Simulation summary

Task: estimate the HISS result for interstitial oxygen near the interfaces of SiO₂ with the two polar faces of Al₀.₂₅Ga₀.₇₅N (5.1 Å into the Al0.25Ga0.75N from interface 2, the N face, (000-1), of Al0.25Ga0.75N against SiO2, bonded to 2 Al + 2 Ga at charge +2, bonded to 3 Al at charge -2) (remark: one site in one model; not converged with the cell's size; the same calculation in HSE06 missed its lab check).
Answer: U_eff = E(q+1) + E(q−1) − 2E(q) at q = -1 -1.04 eV

Task: estimate the LAK ΔSCF on r2SCAN geometries result for an O atom (of a hydroxyl; neighbours In at 2.10 Å (which has 5 O), Zn at 2.14 Å (4 O), Zn at 2.23 Å (4 O); H at 0.975 Å; 0.97 Å from the defect) at interstitial H (charge +1; as a hydroxyl; nearest metals Zn at 2.3 Å, Zn at 2.6 Å, In at 2.7 Å, Ga at 2.7 Å and Zn at 2.7 Å) in amorphous InGaZnO4 (cooled at 270 K/ps) (remark: a learned potential made the glass; without the cell's charged background, about 0.2 eV higher per unit of positive charge).
Answer: EB(O 1s) − ⟨EB(O 1s, defect-free film)⟩ 1.62 eV

Q: What does RPBE on rescaled r2SCAN geometries give for an unsupported (100) film with a thickness of 1.84 nm, made of niobium monophosphide (space group I4₁md) (11 atomic layers, in a competing spin state with moments of up to 0.33 μB that sum to 0.58 μB) (remark: functionals differ widely on its moments)?
A: The total energy relative to the non-spin-polarised solution (per cell of 44 atoms) is 0.005 eV.

Q: What does RPBE on r2SCAN geometries give for Ca diffusion by exchange with a vacancy in ruthenium monoaluminide (space group Pm-3m) (substitutional on the Al site, paired with an Al vacancy, chemical potentials limited by the elemental phases or spontaneous vacancy formation, competing compounds neglected) (remark: the same calculation in r2SCAN missed its lab check; an upper bound; the vacancy wasn't relaxed in its final electronic state; diffusion in real samples may be far faster)?
A: The Ru-rich activation energy for diffusion via equilibrium vacancies is 4.97 eV and the Al-rich activation energy for diffusion via equilibrium vacancies is 6.24 eV.

Q: What does RPBE give for Ru (space group Fm-3m) (under a constant hydrostatic pressure of 4 GPa, in shear on (111) along [11-2], other stresses relaxed, stress and strain counted from the hydrostatic state)?
A: The shear component of the Cauchy stress at an imposed shear strain of 1.4% is 2.00 GPa, the shear component of the Cauchy stress at an imposed shear strain of 3.5% is 4.89 GPa and the shear component of the Cauchy stress at an imposed shear strain of 7% is 9.84 GPa.

Task: estimate the harmonic transition-state theory on r2SCAN+rVV10//rev-vdW-DF2 result for the loss of one H atom from adsorbed Mo(CH₂CHCHCH₂)₃ to the Mo(110) surface, leaving Mo(CH₂CHCHCH₂)₂(CH₂CHCCH₂)* and H*, at a hydrogen precoverage of 11.4 atoms per nm² (slab cell with a surface area of 1.75 nm²) (remark: the same calculation in rev-vdW-DF2 missed its lab check on clean surfaces' barriers; may be too fast, as any rise to the separated fragments isn't counted).
Answer: log10 of the forward rate coefficient in s⁻¹ at 200 °C 7.7, log10 of the forward rate coefficient in s⁻¹ at 300 °C 8.6, log10 of the forward rate coefficient in s⁻¹ at 400 °C 9.3 and decadic logarithm of the reactive sticking coefficient at 300 °C in the absence of blocking by the layer 0.0

Task: estimate the r2SCAN ΔSCF result for substitutional Na on the Ca site next to interstitial H (Na_Ca–Hᵢ) in calcium difluoride (space group Fm-3m) (charge 0, atom: Na with 1 H at 2.18 Å and 8 F at 2.20 to 2.55 Å, part of the defect) (remark: such values missed their lab check, which had only other elements).
Answer: Na 1s core-level shift with respect to Na_Ca in the -1 charge state 0.70 eV, initial-state term of ΔEB(Na 1s) (reference: Na on the Ca site, defect charge -1) 0.79 eV and core-hole screening contribution to the Na 1s binding-energy shift with respect to substitutional Na_Ca with charge -1 -0.09 eV

Task: estimate the hybrid DFT (HSE06) result for C on Si's site next to Mg on Si's site in beta-Si3N4 (space group P63/m) (in its lowest form at each charge) (remark: not checked against measurements).
Answer: relaxation volume of the defect with charge -2, electron chemical potential at the VBM 5.2 Å³, relaxation volume in charge state -2 with the Fermi level at the conduction band minimum 0.8 Å³, dΔE_f/dε for (001) in-plane biaxial strain (positive in tension), q = -2, εF = 0 at the VBM -181 meV/%, dE_f/dε for uniaxial stress ∥ [100] (ε > 0 in tension, q = -2, EF = E_VBM, min. over orientations) -153 meV/% and max ∂E_form/∂ε for [100] uniaxial stress, tension positive, maximum taken over orientations, charge state q = -2, εF = VBM 71 meV/%

Q: What does DFT (r2SCAN) give for an unsupported (111) film with a thickness of 3.03 nm, made of OsAl (space group Pm-3m) (35 atomic layers thick, Al-terminated top and bottom, current in the [10-1] direction at 300 K, site-projected within atomic spheres)?
A: The ballistic conductance projected onto layer 31 from the top (Al), normalised to the total is 0.1 %, the ballistic conductance projected onto layer 32 from the top (Os), normalised to the total is 5.4 %, the ballistic conductance projected onto layer 33 from the top (Al), normalised to the total is 0.2 %, the ballistic conductance projected onto layer 34 from the top (Os), normalised to the total is 6.5 % and the ballistic conductance projected onto layer 35 from the top (Al), normalised to the total is 0.7 %.

Q: What does HSE06-D3//r2SCAN+rVV10 give for CF4 adsorbed on bare GaAs(110) (coverage 0.74 per nm², intact) (remark: the same calculation in r2SCAN+rVV10 missed its lab check)?
A: The binding energy to the surface (negative if bound) is -0.18 eV.

Task: estimate the detailed balance with unit sticking on RPBE//rev-vdW-DF2 result for NO* on Al-terminated NiAl(100) (remark: the same calculation in rev-vdW-DF2 missed its lab check on binding energies).
Answer: log10 of the thermal desorption rate constant k_des in s⁻¹ at 200 °C -16.4, log10 of the thermal desorption rate constant k_des in s⁻¹ at 300 °C -10.5 and log10 of the thermal desorption rate constant k_des in s⁻¹ at 400 °C -6.5

Task: estimate the RPBE on rescaled r2SCAN geometries result for an unsupported (0001) film with a thickness of 0.65 nm, made of osmium (space group P6₃/mmc) (slab of 3 atomic layers, ordered O adlayer (7.7 atoms/nm²) on the top surface, 300 K, transport along [1-100]) (remark: not checked against measurements).
Answer: Sharvin conductance per unit width 9.02 G₀/nm, ballistic conductance per unit cross-sectional area 1.07 ×10¹⁵ S/m², bulk-normalized ballistic conductance per area 0.957, conductivity relative to bulk at the same constant relaxation time 0.654 and ballistic conductance normalised by that of the bare film for the same transport direction 0.742

Q: What does binary-encounter-Bethe (BEB) theory on G0W0 levels//ωB97X-D3(BJ) give for gaseous S(OtBu)2 (name: bis(tert-butoxo)sulfur) (remark: not checked against measurements)?
A: The electron-impact TICS at 10 eV is 0.348 Å², the electron-impact TICS at 12 eV is 1.02 Å², the electron-impact TICS at 15 eV is 3.67 Å², the electron-impact TICS at 20 eV is 10.3 Å², the electron-impact TICS at 30 eV is 20.2 Å² and the electron-impact TICS at 50 eV is 28.5 Å².

Task: estimate the DFT (r2SCAN) result for an O atom (bonded to 2 Ga; 2.00 Å from the defect) at interstitial H (charge -1; as a hydroxyl; nearest metals Ga at 2.4 Å, Ga at 2.6 Å, Ga at 3.0 Å, Ga at 3.4 Å and Ga at 3.4 Å) in amorphous Ga2O3 (remark: such values missed their lab check; a learned potential made the glass; metals trap two of the electrons; includes a lasting rearrangement of the glass).
Answer: nuclear quadrupole coupling constant C_Q of ¹⁷O 4.88 MHz and quadrupole asymmetry parameter η 0.83

Q: What does HSE06 on r2SCAN geometries give for an In atom (bonded to 5 O; to 6 O without the defect; 2.78 Å from the defect) at an O vacancy holding two H (charge 0; as two H on metals; the missing O was bonded to 2 In and 2 Zn; nearest metals In at 2.0 Å, Zn at 2.1 Å, Zn at 2.2 Å, In at 2.9 Å and Ga at 3.1 Å) in amorphous In-Ga-Zn oxide (In:Ga:Zn = 1:1:4) (remark: such values missed their lab check, which had only other elements; a learned potential made the glass)?
A: The ¹¹⁵In NQCC (C_Q) is 294 MHz.

Q: What does r2SCAN+rVV10 give for an isolated slab with 6 metal-atom layers built from bulk antipolar Pbca HfO₂ in the (100) orientation (atomic oxygen chemisorbed as peroxide, 1 per side in each 26 Å² surface cell, axes of the 10.0 × 5.2 × 5.0 Å cell) (remark: not checked against measurements; the bare film is only metastable)?
A: The ΔE_rxn for bare film + O₂ → surface peroxide, per O added (negative if exothermic) is 0.039 eV and the change in ionization potential relative to the bare film (from the bulk VBM, averaged over both surfaces) is -0.04 eV.

Task: estimate the r2SCAN+rVV10 result for layered hexagonal GaN co-doped with 8.33 cat% Ca and 4.17 cat% Nb, held flat (fully relaxed Ga₄₂Ca₄Nb₂N₄₈ supercell, one special quasi-random structure) (remark: the same calculation in HSE06 missed its lab check).
Answer: calculated energy gap (counting any defect levels) 1.73 eV

Task: estimate the rev-vdW-DF2 result for AlCl₂I at Al-terminated ZrAl₃(110) (D0₂₃ phase) (remark: this method missed its lab check).
Answer: ΔE_ads (negative for stable adsorption) -2.37 eV and formation energy relative to Al(s), HCl(g), HI(g) and H₂(g) -5.26 eV

Task: estimate the hybrid DFT (HSE06) result for substitutional Cd on the Si site (Cd_Si) in 4H-carborundum (4H polytype, charge -1, spin 1/2, on the hexagonal site of Si, about C1 symmetry, nucleus: C with 3 Si at 1.81 to 1.84 Å and 1 Cd at 2.15 Å, 3.5 Å from the atom with the most spin).
Answer: ¹³C Fermi contact term a 14.8 MHz, ¹³C anisotropic hyperfine parameter b (A∥ = a + 2b) 15.5 MHz, atomic spin population (Voronoi partitioning) 0.152 electrons, PAW-sphere s spin population of the atom 0.005 electrons and atomic p spin population ρp (PAW sphere) 0.086 electrons

Q: What does harmonic transition-state theory on RPBE//rev-vdW-DF2 give for the reaction SiH3N(CH3)2* → N(CH3)2* + SiH3* on Si-terminated CoSi2(111) precovered with 4.0 (Cp) per nm² (slab cell with a surface area of 1.49 nm²) (remark: an adsorbed state may be short-lived; the layer has a lower arrangement that the search missed; the barrier may be too high, as the path starts above the reactants' lowest state; the barrier may be too low, as DFT didn't follow the whole path; may be too fast, as any rise to the separated fragments isn't counted; the reactant is unbound in this method, so this means little)?
A: The log10 of the forward rate coefficient in s⁻¹ at 200 °C is -16.5, the log10 of the forward rate coefficient in s⁻¹ at 300 °C is -11.4 and the log10 of the forward rate coefficient in s⁻¹ at 400 °C is -7.8.

Q: What does DFT-LDA give for antipolar orthorhombic (Pbca) ZrO2 with Ga on 12.5% of the cation sites and compensating vacancies on 3.12% of the O sites (clamped to the polar phase's (001) plane at +2% biaxial strain, in its own lowest orientation, one quasi-random Zr28Ga4O62 cell) (remark: not checked against measurements)?
A: The calculated energy gap (counting any defect levels) is 3.52 eV.

Q: What does DFT (r2SCAN) give for an In atom (bonded to 5 O; 3.58 Å from the defect) at interstitial H (charge +1; as a hydroxyl; nearest metals Ga at 2.5 Å, In at 2.7 Å, In at 2.7 Å, Ga at 2.8 Å and In at 3.1 Å) in amorphous In-Ga oxide (In:Ga = 1:1) (remark: such values missed their lab check, which had only other elements; a learned potential made the glass)?
A: The ¹¹⁵In NQCC (C_Q) is 312 MHz and the quadrupole asymmetry parameter η is 0.45.

Q: What does DFT (r2SCAN) give for an In atom (neighbours O at 2.11, 2.14, 2.15, 2.17 and 2.21 Å; nearest metal In at 3.14 Å; 5.03 Å from the defect) at an O vacancy holding one H (charge 0; as H on metal; the missing O was bonded to 1 In and 3 Zn; nearest metals Zn at 2.0 Å, Zn at 2.0 Å, In at 2.2 Å, Zn at 2.8 Å and In at 3.0 Å) in amorphous In-Ga-Zn oxide (In:Ga:Zn = 3:1:1) (remark: not checked against measurements; a learned potential made the glass; it may ionize in a larger cell; this method's Ga and In couplings were 30 to 70% too small in two measured radicals; the isotropic part lacks core polarization; this form is never the stable one in HSE06)?
A: The ¹¹⁵In isotropic hyperfine coupling constant is 136 MHz, the smallest-magnitude principal value of the ¹¹⁵In hyperfine tensor is 132 MHz, the principal value of A(¹¹⁵In) with the second-largest magnitude is 133 MHz and the ¹¹⁵In A-tensor principal value (largest by absolute value) is 142 MHz.

Q: What does PBE0-D3(BJ)/SMD//B3LYP-D4 give for Si(SiH₃)₃-Cl + HF₂⁻ (Si-Cl cleavage in water, cluster model of halogen-etched Si) (1 M etchant, 3 more waters treated explicitly, associative channel) (remark: this method missed its lab check)?
A: The largest free energy barrier at 25 °C measured from the reactants or any preceding minimum is 32.2 kJ/mol and the per-bond log10 TST rate (rate in s⁻¹) for 1 M etchant at T = 25 °C is 7.2.